Simulation summary

formula, theory, remark, log10(k_des/s⁻¹) at 200 °C, log10(k_des/s⁻¹) at 300 °C, log10(k_des/s⁻¹) at 400 °C
Si(CH3)3(OC(CF3)(CHC(CF3)(O))) adsorbed on Ru(0001), detailed balance with unit sticking on rev-vdW-DF2, this method missed its lab check on binding energies, -9.1, -3.9, -0.3
adsorbed TiI3 on the silicon-terminated (210) surface of TiSi (indexed with b < c < a), detailed balance with unit sticking on rev-vdW-DF2, this method missed its lab check on binding energies, -21.2, -14.4, -9.6